Simulation summary

According to r²SCAN, PbSbO2At (Cmcm, orthorhombic) has a hole effective mass along the c axis of 0.36 mₑ and an a-axis hole effective mass of 0.47 mₑ.